formula & space group & case & functional & remark & Griffith mode-I fracture toughness (lowest over the crack front's directions) [MPa m^0.5] & Griffith mode-I fracture toughness (highest over the crack front's directions) [MPa m^0.5] \\
\hline
MoC & P-6m2 & cleavage on the (11-20) plane, WC-type structure & r²SCAN & this method missed its lab check; leaves out plastic flow and lattice trapping & 2.03 & 2.15 \\
gallium nitride (GaN) & F$\bar{4}$3m & decohesion between adjacent (110) planes & r²SCAN & this method missed its lab check; leaves out plastic flow and lattice trapping & 1.05 & 1.16 \\
silica (SiO$_2$) & P4$_1$2$_1$2 & decohesion between adjacent (101) planes, α-cristobalite structure & r²SCAN & this method missed its lab check; may depend on the slab's thickness; the slab may have begun to change phase, so it may depend on the thickness; the clean faces are a reconstruction, which may need heat to form; leaves out plastic flow and lattice trapping & 0.337 & 0.387 \\